DFT results

Task: estimate the r²SCAN+rVV10 result for CuCdPtO4 [P2/m, No. 10].
Answer: volume per atom 12 Å³/atom

Q: What does GGA-PBEsol give for La2Ge2Te [R-3m, No. 166]?
A: The volume per atom is 27 Å³/atom.